Calculated properties

Ge at the Σ7 (0001) twist GB in hcp Ru, energetically preferred site, 1.33 nm² of boundary area per solute atom / r2SCAN meta-GGA / minimum Ge-Ru distance from the solute 2.46 Å / net Bader charge of the Ge solute 0.17 e / Ge solute Voronoi volume 14.4 Å³